Relaxed structures from a DFT study of Fe on Al's site in Al8SbAs7 (F-43m)

They can include metastable forms and reference structures, such as a clean host or a free molecule. Learned potentials proposed many of the starting structures, and made any amorphous part.

A periodic cell (Al31As28FeSb4, charge -1, atomic moments summing to 3.5 μB), relaxed in r2SCAN with forces of up to 0.21 eV/Å left:
64
Lattice="0 11.485 0 -11.485 0 0 0 0 11.485" pbc="T T T"
As -8.623 2.849 0.001
Sb -5.729 5.758 0
Sb -11.44 0.06 0.071
Al -4.326 1.425 1.425
Al -1.445 4.306 1.435
Al -10.059 7.166 1.426
Al -7.185 10.048 1.447
Al -7.243 4.236 1.453
Al -4.241 7.243 1.49
Al -1.474 10.011 1.461
Fe -9.957 1.556 1.579
As -2.876 0.002 2.858
As -5.753 2.866 2.865
As -0.049 2.875 2.874
As -8.617 5.731 2.859
As -2.88 5.741 2.873
As -11.48 8.616 2.862
As -5.742 8.604 2.871
As -8.605 11.477 2.859
Al -7.238 1.458 4.244
Al -10.015 4.23 4.232
Al -1.495 7.241 4.239
Al -4.246 9.99 4.241
Al -1.443 1.438 4.307
Al -4.327 4.304 4.302
Al -7.183 7.162 4.301
Al -10.031 10.063 4.288
As -8.619 2.86 5.735
As -2.883 2.875 5.736
As -5.752 5.737 5.739
Sb -0.007 5.745 5.738
As -8.617 8.607 5.731
As -2.872 8.613 5.745
As -0.001 11.479 5.733
Sb -5.728 11.476 5.751
Al -10.06 1.425 7.173
Al -4.244 1.494 7.24
Al -1.502 4.25 7.232
Al -7.186 4.299 7.168
Al -9.991 7.239 7.238
Al -4.317 7.17 7.169
Al -7.236 9.983 7.229
Al -1.432 10.056 7.172
As -5.746 2.869 8.605
As -0.003 2.874 8.607
As -8.621 5.733 8.609
As -2.88 5.748 8.613
As -5.739 8.606 8.613
As -0.004 8.623 8.622
As -8.612 11.48 8.605
As -2.868 11.479 8.617
Al -1.47 1.467 10.011
Al -4.258 4.247 9.992
Al -7.241 7.227 9.992
Al -10.014 10.023 10.021
Al -7.194 1.451 10.053
Al -10.034 4.283 10.064
Al -1.435 7.173 10.053
Al -4.316 10.052 10.052
As -2.879 2.862 11.479
As -0.004 5.732 11.473
As -8.619 8.61 11.482
As -2.871 8.618 11.47
As -5.758 11.479 11.475

A periodic cell (Al31As28FeSb4, charge +1), relaxed in r2SCAN:
64
Lattice="0 11.485 0 -11.485 0 0 0 0 11.485" pbc="T T T"
As -2.879 2.874 0.007
Sb -5.758 5.731 0.002
As -8.616 8.611 0.006
Sb -11.384 0.106 0.089
As -8.714 2.776 0.102
Al -4.319 1.435 1.433
Al -1.428 4.312 1.403
Al -10.056 7.173 1.433
Al -7.179 10.061 1.404
Fe -9.998 1.492 1.533
Al -7.257 4.233 1.511
Al -4.25 7.24 1.481
Al -1.482 10.008 1.517
As -8.674 0.086 2.799
As -11.404 2.816 2.798
As -2.873 0.018 2.867
As -5.727 2.885 2.87
As -2.862 5.736 2.87
As -8.606 5.764 2.869
As -11.474 8.616 2.868
As -5.753 8.628 2.87
Al -7.239 1.534 4.238
Al -9.955 4.25 4.238
Al -1.497 7.244 4.246
Al -4.244 9.994 4.245
Al -1.425 1.421 4.304
Al -4.309 4.322 4.316
Al -7.169 7.182 4.315
Al -10.069 10.065 4.303
As -11.482 0.007 5.742
As -2.861 2.876 5.728
As -5.743 5.749 5.747
Sb -0.005 5.74 5.731
As -8.614 8.629 5.728
As -2.871 8.619 5.746
Sb -5.75 11.483 5.732
As -8.609 2.88 5.757
Al -10.055 1.436 7.167
Al -4.254 1.508 7.239
Al -7.17 4.319 7.184
Al -1.5 4.26 7.234
Al -9.981 7.236 7.24
Al -4.311 7.179 7.173
Al -7.232 9.99 7.236
Al -1.432 10.059 7.166
As -8.611 0.016 8.603
As -11.476 2.88 8.603
As -5.763 2.871 8.631
As -8.618 5.726 8.631
As -2.872 5.756 8.616
As -5.734 8.616 8.615
As -0.009 8.634 8.626
As -2.856 11.482 8.627
Al -1.487 1.535 9.99
Al -4.256 4.258 9.986
Al -7.233 7.232 9.986
Al -9.955 10.003 9.989
Al -7.194 1.415 10.073
Al -10.075 4.296 10.072
Al -1.434 7.18 10.055
Al -4.311 10.055 10.054
As -5.738 0.004 11.483
As 0.001 5.751 11.483
As -2.852 8.639 11.48

A periodic cell (Al31As28FeSb4, charge +1, atomic moments summing to 2.2 μB), relaxed in r2SCAN with forces of up to 0.19 eV/Å left:
64
Lattice="0 11.485 0 -11.485 0 0 0 0 11.485" pbc="T T T"
As -2.887 2.867 0.01
As -8.619 8.599 0.011
As -2.842 8.645 -0.001
Sb -11.378 0.11 0.092
Al -4.329 1.419 1.433
Al -1.432 4.299 1.407
Al -10.067 7.158 1.433
Al -7.188 10.055 1.409
Al -7.263 4.222 1.473
Al -4.243 7.243 1.475
Al -1.468 10.018 1.521
Fe -9.905 1.586 1.557
As -2.888 0.003 2.874
As -0.013 2.794 2.862
As -5.755 2.864 2.86
As -8.622 5.731 2.859
As -2.877 5.722 2.867
As -11.482 8.599 2.875
As -5.763 8.609 2.867
As -8.692 11.479 2.86
Al -7.261 1.505 4.235
Al -9.98 4.224 4.233
Al -1.512 7.23 4.237
Al -4.256 9.974 4.237
Al -1.464 1.405 4.336
Al -4.33 4.303 4.302
Al -7.183 7.157 4.302
Al -10.078 10.025 4.334
As -2.887 2.874 5.733
As -5.744 5.742 5.733
Sb -0.017 5.739 5.741
As -8.613 8.6 5.732
Sb -5.745 11.469 5.742
As -8.616 2.869 5.76
As -2.879 8.607 5.751
As -0.013 11.472 5.75
Al -10.066 1.42 7.165
Al -4.248 1.505 7.24
Al -1.514 4.248 7.232
Al -7.168 4.318 7.168
Al -9.981 7.238 7.24
Al -4.319 7.168 7.171
Al -7.238 9.972 7.231
Al -1.439 10.047 7.176
As -8.605 0.009 8.592
As -11.477 2.882 8.592
As -5.745 2.879 8.604
As -8.608 5.74 8.604
As -2.871 5.758 8.616
As -5.729 8.615 8.616
As -0.011 8.631 8.636
As -2.856 11.475 8.635
Al -7.164 1.43 10.027
Al -1.479 1.538 9.989
Al -10.055 4.321 10.028
Al -4.251 4.255 9.977
Al -7.232 7.234 9.977
Al -9.947 10.007 9.991
Al -1.434 7.176 10.063
Al -4.312 10.053 10.062
As -8.66 2.824 11.44
As -5.753 0.001 11.478
Sb -5.748 5.737 11.482
As 0 5.734 11.477

A periodic cell (Al31As28FeSb4, charge +1, atomic moments summing to 3.5 μB), relaxed in r2SCAN with forces of up to 0.11 eV/Å left:
64
Lattice="0 11.485 0 -11.485 0 0 0 0 11.485" pbc="T T T"
As -2.899 2.884 0.006
As -8.602 8.588 0.006
Sb -11.421 0.065 0.057
Al -4.323 1.422 1.426
Al -1.463 4.333 1.415
Al -10.064 7.163 1.426
Al -7.153 10.024 1.415
Al -7.246 4.24 1.474
Al -4.245 7.241 1.483
Al -1.487 9.999 1.537
Fe -9.93 1.556 1.585
As -0.054 2.835 2.835
As -8.651 11.432 2.835
As -2.891 0.006 2.877
As -5.75 2.865 2.853
As -8.621 5.737 2.853
As -2.887 5.74 2.874
As -11.48 8.595 2.877
As -5.746 8.599 2.874
Al -7.249 1.5 4.228
Al -9.986 4.237 4.228
Al -1.464 1.416 4.33
Al -4.331 4.308 4.305
Al -7.178 7.154 4.305
Al -1.513 7.238 4.251
Al -10.07 10.023 4.33
Al -4.248 9.973 4.251
As -8.628 2.858 5.732
As -2.888 2.875 5.737
As -5.748 5.738 5.74
Sb -0.018 5.737 5.734
As -8.611 8.598 5.736
Sb -5.749 11.468 5.733
As -0.005 11.481 5.739
As -2.871 8.615 5.762
Al -10.063 1.423 7.164
Al -4.25 1.504 7.243
Al -7.182 4.304 7.158
Al -1.512 4.253 7.233
Al -9.982 7.236 7.244
Al -4.316 7.17 7.171
Al -7.233 9.975 7.233
Al -1.427 10.059 7.178
As -8.602 0.012 8.593
As -11.474 2.884 8.592
As -5.758 2.872 8.605
As -8.614 5.728 8.605
As -2.872 5.759 8.613
As -5.727 8.615 8.613
As -0.003 8.639 8.638
As -2.847 11.483 8.639
Al -7.166 1.424 10.045
Al -1.484 1.565 10.002
Al -10.063 4.32 10.044
Al -4.26 4.259 9.972
Al -7.227 7.226 9.972
Al -9.921 10.002 10.002
Al -1.432 7.179 10.057
Al -4.307 10.054 10.058
As -8.664 2.823 11.467
Sb -5.742 5.744 11.471
As -0.008 5.742 11.48
As -2.847 8.639 11.479
As -5.744 11.479 11.48

A periodic cell (Al31As28FeSb4, charge +3), relaxed in r2SCAN:
64
Lattice="0 11.485 0 -11.485 0 0 0 0 11.485" pbc="T T T"
As -5.74 0.002 0.001
As -2.876 2.862 0.021
Sb -5.784 5.703 0.007
As -0.003 5.752 0.001
As -8.627 8.615 0.022
Sb -11.364 0.125 0.119
As -8.723 2.764 0.105
Al -4.325 1.429 1.433
Al -1.418 4.311 1.4
Al -10.061 7.166 1.434
Al -7.181 10.073 1.402
Fe -9.98 1.512 1.54
Al -7.267 4.224 1.55
Al -4.215 7.277 1.495
Al -1.48 10.008 1.524
As -8.685 0.084 2.798
As -11.409 2.805 2.798
As -2.876 0.018 2.868
As -5.72 2.877 2.876
As -2.866 5.714 2.865
As -8.612 5.772 2.876
As -11.472 8.613 2.87
As -5.774 8.626 2.865
Al -7.248 1.543 4.23
Al -9.945 4.241 4.227
Al -1.502 7.264 4.24
Al -4.226 9.99 4.24
Al -1.427 1.416 4.312
Al -4.319 4.322 4.324
Al -7.167 7.173 4.324
Al -10.072 10.064 4.311
Sb -5.766 0.005 5.726
As 0 0.003 5.742
As -2.862 2.881 5.723
As -5.742 5.749 5.749
Sb 0 5.721 5.725
As -8.609 8.629 5.723
As -8.617 2.874 5.76
As -2.876 8.615 5.756
Al -10.057 1.433 7.164
Al -4.226 1.507 7.234
Al -7.169 4.32 7.165
Al -1.502 4.257 7.239
Al -4.317 7.173 7.173
Al -9.981 7.265 7.235
Al -7.232 9.99 7.239
Al -1.429 10.062 7.165
As -8.616 0.017 8.599
As -11.472 2.875 8.598
As -5.779 2.866 8.633
As -8.622 5.708 8.635
As -2.867 5.765 8.611
As -5.725 8.624 8.611
As -0.011 8.636 8.63
As -2.853 11.48 8.631
Al -1.485 1.537 9.975
Al -4.217 4.247 9.961
Al -7.243 7.276 9.962
Al -9.954 10.003 9.975
Al -7.186 1.394 10.067
Al -10.096 4.303 10.069
Al -1.427 7.178 10.053
Al -4.312 10.065 10.052
As -2.847 8.645 11.466

A periodic cell (Al31As28FeSb4, charge +3, atomic moments summing to 3.5 μB), relaxed in r2SCAN with forces of up to 0.13 eV/Å left:
64
Lattice="0 11.485 0 -11.485 0 0 0 0 11.485" pbc="T T T"
As -2.884 2.854 0.018
As -8.631 8.602 0.018
Sb -11.386 0.1 0.104
Al -4.332 1.415 1.431
Al -1.44 4.317 1.389
Al -10.071 7.154 1.431
Al -7.17 10.047 1.39
Al -7.266 4.22 1.495
Al -4.203 7.283 1.477
Al -1.478 10.008 1.545
Fe -9.914 1.572 1.593
As -2.89 0.011 2.872
As -0.042 2.822 2.855
As -5.745 2.864 2.854
As -8.622 5.741 2.854
As -2.893 5.705 2.861
As -11.475 8.596 2.872
As -5.78 8.593 2.861
As -8.665 11.444 2.855
Al -7.261 1.53 4.22
Al -9.956 4.226 4.22
Al -1.516 7.253 4.224
Al -4.233 9.969 4.224
Al -1.462 1.4 4.344
Al -4.343 4.299 4.313
Al -7.186 7.143 4.314
Al -10.087 10.024 4.345
As -2.888 2.87 5.729
As -5.747 5.739 5.739
Sb -0.026 5.725 5.731
As -8.616 8.598 5.729
Sb -5.761 11.459 5.73
As -0.013 11.473 5.75
As -8.621 2.865 5.763
As -2.883 8.603 5.753
Al -10.066 1.42 7.165
Al -4.234 1.51 7.246
Al -1.517 4.242 7.237
Al -7.167 4.32 7.164
Al -4.324 7.163 7.167
Al -9.976 7.253 7.246
Al -7.244 9.968 7.237
Al -1.436 10.05 7.169
As -8.603 0.019 8.594
As -11.467 2.883 8.593
As -5.761 2.875 8.617
As -8.611 5.724 8.617
As -2.866 5.766 8.61
As -5.72 8.621 8.61
As -0.018 8.635 8.638
As -2.851 11.469 8.638
Al -7.165 1.42 10.047
Al -1.485 1.56 9.969
Al -4.206 4.248 9.966
Al -10.066 4.321 10.047
Al -7.239 7.28 9.966
Al -9.926 10.001 9.969
Al -1.425 7.171 10.061
Al -4.315 10.061 10.061
As -5.748 -0.001 11.479
As -8.67 2.817 11.47
Sb -5.768 5.719 11.464
As -0.002 5.738 11.479
As -2.832 8.654 11.469

A periodic cell (Al31As28FeSb4, charge -3, atomic moments summing to 2.6 μB), relaxed in r2SCAN with forces of up to 0.17 eV/Å left:
64
Lattice="0 11.485 0 -11.485 0 0 0 0 11.485" pbc="T T T"
As -2.868 2.872 0.004
Sb -5.739 5.746 0.013
As -8.614 8.619 0.004
Sb -11.42 0.066 0.058
Al -4.316 1.434 1.434
Al -10.052 7.17 1.433
Fe -9.943 1.543 1.547
Al -7.285 4.202 1.456
Al -1.421 4.28 1.479
Al -4.237 7.25 1.499
Al -1.468 10.018 1.457
Al -7.206 10.065 1.479
As -8.636 0.016 2.848
As -11.47 2.85 2.848
As -2.868 0.008 2.863
As -5.759 2.862 2.867
As -8.625 5.727 2.867
As -2.877 5.742 2.87
As -11.478 8.618 2.862
As -5.745 8.609 2.871
Al -7.267 1.452 4.231
Al -10.035 4.22 4.231
Al -1.497 7.244 4.235
Al -4.242 9.99 4.235
Al -1.422 1.479 4.274
Al -4.323 4.293 4.29
Al -7.193 7.163 4.29
Al -10.007 10.064 4.273
As -8.619 2.868 5.736
As -2.884 2.875 5.725
As -5.749 5.737 5.74
As -8.611 8.602 5.725
As -2.87 8.616 5.742
As -0.005 11.48 5.722
Sb -0.004 5.756 5.757
Sb -5.731 11.482 5.757
Al -10.058 1.428 7.173
Al -4.235 1.512 7.25
Al -1.511 4.233 7.241
Al -7.197 4.289 7.178
Al -4.307 7.179 7.179
Al -9.974 7.251 7.25
Al -7.253 9.975 7.24
Al -1.438 10.049 7.176
As -5.749 2.872 8.608
As -0.003 2.866 8.61
As -8.614 5.738 8.608
As -2.88 5.748 8.613
As -5.738 8.605 8.613
As -0.007 8.617 8.609
As -8.62 11.483 8.61
As -2.869 11.479 8.61
Al -1.477 1.458 10.016
Al -4.25 4.236 9.993
Al -7.251 7.235 9.993
Al -1.44 7.177 10.044
Al -10.028 10.009 10.016
Al -4.31 10.045 10.044
Al -7.214 1.465 10.058
Al -10.02 4.272 10.058
As -8.643 2.843 11.476
As -0.005 5.732 11.475
As -2.868 8.618 11.47
As -5.754 11.481 11.475

A periodic cell (Al31As28FeSb4, charge -2, atomic moments summing to 2.8 μB), relaxed in r2SCAN with forces of up to 0.18 eV/Å left:
64
Lattice="0 11.485 0 -11.485 0 0 0 0 11.485" pbc="T T T"
As -2.873 2.867 -0.001
Sb -5.736 5.751 0.007
As -8.619 8.613 0
Sb -11.414 0.071 0.06
Al -4.323 1.424 1.427
Al -7.266 4.22 1.448
Al -10.062 7.163 1.427
Al -1.459 10.027 1.44
Fe -9.947 1.54 1.537
Al -1.421 4.278 1.472
Al -4.243 7.243 1.492
Al -7.208 10.066 1.472
As -8.639 0.015 2.85
As -2.866 0.004 2.861
As -11.471 2.847 2.85
As -5.758 2.865 2.867
As -8.622 5.728 2.867
As -2.88 5.742 2.87
As -11.483 8.62 2.861
As -5.745 8.606 2.87
Al -7.26 1.444 4.233
Al -10.041 4.226 4.233
Al -1.488 7.236 4.24
Al -4.25 9.998 4.24
Al -1.413 1.47 4.282
Al -4.324 4.3 4.301
Al -7.186 7.162 4.301
Al -10.016 10.073 4.282
As -8.621 2.864 5.731
As -2.878 2.875 5.735
As -5.752 5.734 5.739
As -8.612 8.608 5.735
As -2.872 8.614 5.74
As -0.004 11.483 5.726
Sb -5.728 0.001 5.754
Sb 0 5.758 5.754
Al -10.062 1.425 7.17
Al -4.242 1.499 7.241
Al -1.493 4.247 7.23
Al -7.19 4.296 7.168
Al -9.987 7.244 7.241
Al -4.316 7.17 7.168
Al -7.239 9.993 7.23
Al -1.429 10.058 7.168
As -5.748 2.868 8.608
As -0.005 2.867 8.612
As -8.618 5.738 8.608
As -2.878 5.745 8.612
As -5.741 8.608 8.612
As -0.009 8.615 8.613
As -8.619 11.481 8.612
As -2.871 11.477 8.613
Al -1.469 1.45 10.023
Al -4.258 4.243 9.997
Al -7.243 7.229 9.997
Al -10.036 10.017 10.022
Al -7.205 1.459 10.067
Al -10.028 4.281 10.068
Al -1.431 7.167 10.056
Al -4.319 10.055 10.056
As -8.642 2.845 11.482
As -0.009 5.725 11.481
As -2.869 8.617 11.471
As -5.761 11.478 11.48

A periodic cell (Al31As28FeSb4, atomic moments summing to 4.1 μB), relaxed in r2SCAN with forces of up to 0.13 eV/Å left:
64
Lattice="0 11.485 0 -11.485 0 0 0 0 11.485" pbc="T T T"
Sb -11.436 0.05 0.039
As -2.884 2.87 0
As -8.615 8.602 0
Al -4.321 1.426 1.428
Al -1.445 4.31 1.426
Al -10.06 7.166 1.428
Al -7.176 10.041 1.426
Al -7.244 4.241 1.475
Al -4.246 7.24 1.486
Al -1.481 10.005 1.491
Fe -9.942 1.544 1.558
As -2.878 0.005 2.867
As -5.748 2.867 2.863
As -0.026 2.867 2.869
As -8.619 5.739 2.862
As -2.879 5.738 2.87
As -11.482 8.608 2.867
As -5.748 8.607 2.87
As -8.619 11.46 2.869
Al -7.24 1.484 4.245
Al -10.002 4.246 4.244
Al -1.5 7.236 4.246
Al -4.25 9.986 4.245
Al -1.447 1.431 4.315
Al -4.323 4.306 4.305
Al -7.18 7.163 4.305
Al -10.055 10.039 4.315
As -8.621 2.865 5.738
As -2.883 2.873 5.737
As -5.749 5.737 5.739
Sb -0.008 5.748 5.746
As -8.614 8.603 5.737
As -2.874 8.612 5.747
Sb -5.737 11.477 5.746
As -0.005 11.481 5.736
Al -10.06 1.426 7.167
Al -4.248 1.495 7.243
Al -7.182 4.304 7.167
Al -1.504 4.251 7.231
Al -9.991 7.238 7.243
Al -4.317 7.169 7.168
Al -7.236 9.983 7.231
Al -1.434 10.052 7.171
As -8.613 0.003 8.601
As -11.484 2.873 8.601
As -5.754 2.87 8.609
As -8.617 5.732 8.609
As -2.877 5.751 8.61
As -5.736 8.61 8.61
As -0.009 8.625 8.623
As -2.861 11.478 8.623
Al -7.179 1.427 10.048
Al -1.484 1.505 9.999
Al -4.257 4.25 9.983
Al -10.059 4.307 10.048
Al -7.236 7.229 9.983
Al -9.982 10.002 9.999
Al -1.436 7.173 10.052
Al -4.313 10.05 10.052
As -8.635 2.851 11.47
Sb -5.74 5.746 11.478
As -0.007 5.739 11.48
As -2.861 8.625 11.476
As -5.748 11.479 11.48

A periodic cell (Al31As28FeSb4, charge +2, atomic moments summing to 2.9 μB), relaxed in r2SCAN with forces of up to 0.13 eV/Å left:
64
Lattice="0 11.485 0 -11.485 0 0 0 0 11.485" pbc="T T T"
As -2.891 2.879 0.016
As -8.611 8.598 0.016
Sb -11.397 0.094 0.094
Al -4.325 1.424 1.434
Al -1.451 4.336 1.399
Al -10.067 7.165 1.434
Al -7.154 10.039 1.398
Al -7.242 4.248 1.483
Al -4.236 7.255 1.473
Al -1.483 10.006 1.546
Fe -9.915 1.575 1.583
As -2.886 0.016 2.88
As -0.037 2.831 2.851
As -5.741 2.877 2.858
As -8.614 5.75 2.858
As -2.883 5.738 2.874
As -11.474 8.604 2.88
As -5.753 8.608 2.874
As -8.659 11.453 2.85
Al -7.251 1.531 4.223
Al -9.96 4.239 4.223
Al -1.513 7.244 4.235
Al -4.245 9.976 4.235
Al -1.462 1.408 4.344
Al -4.326 4.315 4.311
Al -7.174 7.164 4.311
Al -10.082 10.029 4.344
As -2.883 2.879 5.735
As -5.742 5.747 5.741
Sb -0.019 5.74 5.74
As -8.611 8.606 5.735
Sb -5.749 11.47 5.739
As -8.618 2.872 5.758
As -2.874 8.616 5.762
As -0.008 11.482 5.753
Al -10.064 1.426 7.166
Al -4.249 1.516 7.241
Al -7.166 4.323 7.168
Al -1.514 4.252 7.237
Al -9.974 7.242 7.242
Al -4.317 7.174 7.173
Al -7.238 9.976 7.236
Al -1.433 10.058 7.178
As -8.599 0.026 8.598
As -11.464 2.892 8.598
As -5.752 2.881 8.612
As -8.609 5.737 8.611
As -2.864 5.768 8.616
As -5.723 8.625 8.616
As -0.009 8.64 8.641
As -2.85 11.481 8.641
Al -7.158 1.433 10.045
Al -1.489 1.573 9.976
Al -10.058 4.332 10.045
Al -4.249 4.264 9.963
Al -7.226 7.24 9.964
Al -9.917 10.001 9.976
Al -1.432 7.183 10.065
Al -4.308 10.059 10.064
As -5.742 0.006 11.481
As -8.661 2.829 11.477
As 0 5.748 11.481
Sb -5.738 5.751 11.479
As -2.837 8.654 11.482

A periodic cell (Al31As28FeSb4, charge -1, atomic moments summing to 3.5 μB), relaxed in r2SCAN:
64
Lattice="0 11.485 0 -11.485 0 0 0 0 11.485" pbc="T T T"
As -5.741 0.009 0
As -2.864 2.866 0.008
As -11.475 5.743 0
As -8.617 8.62 0.008
Al -4.307 1.432 1.429
Al -1.429 4.314 1.43
Al -10.052 7.177 1.428
Al -7.169 10.055 1.43
Al -9.988 1.495 1.487
Al -7.231 4.253 1.484
Al -4.248 7.235 1.488
Al -1.493 9.991 1.49
As -2.869 0.01 2.863
As -5.737 2.869 2.859
As -0.002 2.871 2.866
As -8.615 5.747 2.859
As -2.867 5.739 2.868
As -11.473 8.615 2.863
As -5.745 8.616 2.868
As -8.613 11.482 2.866
Al -7.233 1.495 4.244
Al -9.989 4.251 4.244
Al -1.432 1.431 4.309
Al -4.328 4.318 4.313
Al -7.165 7.155 4.313
Al -1.497 7.254 4.253
Al -4.23 9.987 4.253
Al -10.053 10.052 4.31
Sb -5.743 0.002 5.736
As 0 -0.001 5.741
As -8.608 2.876 5.743
As -2.866 2.876 5.732
Sb -11.482 5.741 5.736
As -5.719 5.764 5.728
As -8.608 8.617 5.732
As -2.888 8.597 5.739
Al -7.147 4.337 7.142
Al -1.451 10.033 7.146
Al -10.051 1.433 7.165
Al -4.247 1.494 7.23
Al -1.503 4.264 7.248
Al -9.989 7.237 7.23
Fe -4.309 7.175 7.181
Al -7.22 9.981 7.248
As -8.611 0.009 8.608
As -11.474 2.873 8.608
As -5.742 2.881 8.607
As -8.603 5.742 8.606
As -2.878 5.754 8.61
As -5.729 8.606 8.611
As -0.005 8.616 8.608
As -2.868 11.479 8.609
Al -7.166 1.437 10.045
Al -1.491 1.492 9.986
Al -10.046 4.318 10.045
Al -4.223 4.256 9.984
Al -1.438 7.152 10.042
Al -7.228 7.261 9.984
Al -9.992 9.992 9.986
Al -4.331 10.046 10.042
Sb -11.483 0.001 11.483
As -8.61 2.874 11.472
Sb -5.742 5.743 11.475
As -2.867 8.616 11.473

A periodic cell (Al31As28FeSb4, charge +1, atomic moments summing to 3.6 μB), relaxed in r2SCAN:
64
Lattice="0 11.485 0 -11.485 0 0 0 0 11.485" pbc="T T T"
Sb -11.477 0.007 0.004
As -2.863 2.871 0.009
Sb -5.743 5.743 0.007
As -8.613 8.621 0.01
Al -4.307 1.425 1.43
Al -1.421 4.315 1.421
Al -10.059 7.177 1.43
Al -7.168 10.062 1.422
Al -9.981 1.503 1.486
Al -7.239 4.244 1.488
Al -4.242 7.241 1.481
Al -1.487 9.998 1.493
As -2.862 0.007 2.872
As -5.732 2.876 2.865
As -0.006 2.871 2.87
As -2.871 5.734 2.862
As -8.608 5.751 2.865
As -11.477 8.622 2.872
As -5.749 8.612 2.862
As -8.613 11.478 2.87
Al -7.238 1.5 4.223
Al -9.983 4.247 4.223
Al -1.499 7.236 4.223
Al -4.248 9.985 4.223
Al -1.426 1.428 4.311
Al -4.309 4.316 4.308
Al -7.169 7.175 4.308
Al -10.056 10.057 4.311
Sb -5.74 0.003 5.745
As -8.612 2.872 5.749
As -2.874 2.869 5.726
Sb -11.48 5.744 5.745
As -8.615 8.61 5.726
As -0.004 11.479 5.74
As -5.726 5.758 5.753
As -2.901 8.583 5.789
Al -10.058 1.426 7.159
Al -4.244 1.498 7.232
Al -1.504 4.248 7.213
Al -7.169 4.315 7.169
Al -9.985 7.24 7.232
Fe -4.314 7.17 7.179
Al -7.236 9.979 7.213
Al -1.431 10.053 7.178
As -8.602 0.009 8.609
As -2.866 0.002 8.615
As -11.475 2.881 8.609
As -5.745 2.871 8.608
As -8.613 5.739 8.608
As -2.881 5.765 8.606
As -11.482 8.618 8.615
As -5.718 8.603 8.606
Al -7.167 1.435 10.05
Al -1.488 1.503 9.974
Al -4.247 4.244 9.98
Al -10.049 4.316 10.05
Al -7.241 7.237 9.979
Al -9.981 9.995 9.974
Al -1.428 7.188 10.053
Al -4.296 10.056 10.054
As -5.739 0.003 11.477
As -8.61 2.874 11.471
As -11.481 5.745 11.477
As -2.86 8.623 11.482

A periodic cell (Al31As28FeSb4, charge +3, atomic moments summing to 3.6 μB), relaxed in r2SCAN with forces of up to 0.12 eV/Å left:
64
Lattice="0 11.485 0 -11.485 0 0 0 0 11.485" pbc="T T T"
As -2.868 2.864 0.013
As -8.62 8.616 0.013
Al -4.307 1.421 1.431
Al -1.416 4.319 1.417
Al -10.063 7.177 1.431
Al -7.165 10.068 1.417
Al -9.956 1.528 1.498
Al -7.243 4.241 1.5
Al -4.217 7.267 1.493
Al -1.492 9.991 1.497
As -2.862 0.005 2.865
As -5.731 2.875 2.862
As -0.016 2.869 2.871
As -2.877 5.72 2.861
As -8.609 5.753 2.862
As -11.479 8.622 2.865
As -5.764 8.607 2.86
As -8.615 11.467 2.871
Al -7.235 1.528 4.228
Al -9.955 4.249 4.228
Al -1.498 7.263 4.221
Al -4.221 9.986 4.221
Al -1.424 1.419 4.311
Al -4.308 4.315 4.314
Al -7.169 7.176 4.314
Al -10.065 10.06 4.311
As -2.873 2.864 5.716
Sb -0.011 5.734 5.74
As -8.62 8.611 5.716
Sb -5.75 11.472 5.739
As -0.008 11.477 5.734
As -8.616 2.868 5.759
As -5.725 5.759 5.76
As -2.91 8.573 5.796
Al -10.065 1.419 7.156
Al -4.222 1.526 7.247
Al -1.506 4.238 7.221
Al -7.163 4.321 7.173
Fe -4.317 7.167 7.178
Al -9.957 7.263 7.247
Al -7.246 9.978 7.222
Al -1.422 10.062 7.173
As -8.606 0.013 8.604
As -11.471 2.878 8.604
As -5.762 2.865 8.613
As -8.619 5.721 8.613
As -2.889 5.765 8.592
As -5.719 8.594 8.592
As -0.012 8.612 8.611
As -2.872 11.472 8.611
Al -1.487 1.529 9.972
Al -4.22 4.243 9.981
Al -7.242 7.264 9.98
Al -9.954 9.997 9.972
Al -7.167 1.421 10.059
Al -10.063 4.317 10.059
Al -1.426 7.18 10.054
Al -4.304 10.058 10.054
As -5.74 -0.001 11.48
As -8.611 2.873 11.46
Sb -5.756 5.729 11.478
As 0 5.744 11.48
As -2.865 8.619 11.464
Sb -0.004 11.479 11.477

A periodic cell (Al31As28FeSb4, charge -3, atomic moments summing to 2.6 μB), relaxed in r2SCAN with forces of up to 0.13 eV/Å left:
64
Lattice="0 11.485 0 -11.485 0 0 0 0 11.485" pbc="T T T"
Sb -11.483 0.001 0.002
As -5.742 0.007 0.003
As -2.864 2.871 0.001
As -11.476 5.741 0.004
As -8.613 8.621 0.001
Al -4.296 1.44 1.433
Al -1.446 4.305 1.442
Al -10.044 7.188 1.433
Al -7.179 10.038 1.442
Al -9.978 1.506 1.499
Al -7.237 4.247 1.493
Al -4.245 7.239 1.496
Al -1.508 9.975 1.502
As -2.872 0.014 2.866
As -5.727 2.87 2.857
As -0.005 2.872 2.866
As -2.868 5.739 2.874
As -8.614 5.756 2.857
As -11.469 8.611 2.866
As -5.744 8.615 2.874
As -8.612 11.479 2.866
Al -7.24 1.505 4.234
Al -9.979 4.244 4.234
Al -1.445 1.441 4.309
Al -4.345 4.328 4.33
Al -7.156 7.139 4.329
Al -1.526 7.282 4.261
Al -10.044 10.039 4.309
Al -4.202 9.958 4.261
As -11.474 0.011 5.739
As -8.608 2.876 5.739
As -2.867 2.883 5.734
Sb -0.003 5.74 5.732
As -8.6 8.617 5.734
Sb -5.745 11.481 5.731
As -5.71 5.774 5.766
As -2.896 8.588 5.774
Al -7.15 4.334 7.14
Al -1.46 10.023 7.133
Al -10.04 1.444 7.172
Al -4.24 1.496 7.236
Al -9.987 7.244 7.236
Fe -4.303 7.181 7.173
Al -1.517 4.264 7.282
Al -7.22 9.966 7.283
As -8.614 0.019 8.611
As -11.465 2.869 8.611
As -5.739 2.882 8.604
As -8.602 5.744 8.604
As -2.898 5.784 8.575
As -5.7 8.586 8.575
As -0.015 8.616 8.607
As -2.868 11.469 8.607
Al -7.171 1.445 10.037
Al -1.503 1.496 9.973
Al -10.039 4.313 10.037
Al -4.195 4.264 9.951
Al -1.461 7.137 10.025
Al -7.22 7.29 9.951
Al -9.988 9.981 9.973
Al -4.347 10.023 10.024
As -8.608 2.875 11.469
Sb -5.742 5.743 11.464
As -2.871 8.613 11.467
